First-principles data

Calculations on Al3V2 [P4/m] with HSEsol yield a density of states N(E) averaged over approximately EF ± 0.4 eV of 0.432 states/eV per atom.

Calculations on F substituting for N in HfZr2N [R-3m] (1 in 7) with N12 yield a density of states N(E) averaged over approximately EF ± 0.4 eV of 0.950 states/eV per atom.

Calculations on a neutral Te-site vacancy (site 1 of 3) in Ta2PdTe6 [C2/m] (27-atom cell) with HSE06 yield a density of states N(E) averaged over approximately EF ± 0.4 eV of 0.312 states/eV per atom.

Calculations on In3AuZr4 [P4/mmm] with LDA yield a density of states N(E) averaged over approximately EF ± 0.4 eV of 0.703 states/eV per atom.